DFT results

Compound  Space group  System  Method  Remark  Average v_F [10⁵ m/s]
ZnRh2In  Fm-3m  at the lattice parameters of LiRh2In  PBEsol+D3(BJ)-ATM  doubtful  7.025
GaGe  P4/nmm  -  HSE12s  doubtful  12.27
Zn2AgGa  P4/mmm  -  SCAN+rVV10  doubtful  11.64
SnTe  P42/mmc  on the lattice of PtTe  rev-vdW-DF2  -  7.239